formula; space group; case; method; remark; spin-spin dipolar zero-field splitting parameter D [MHz]; unsigned ZFS E value (electron spin dipolar term only) [MHz]
wurtzite AlN; P63mc; Sc on Al's site next to interstitial N, charge +1, spin 1, about Cs symmetry; PBEsol on HSE06 geometries; "such values missed their lab check; not corrected for spin contamination; values under 150 MHz may be the supercell's"; 16908; 76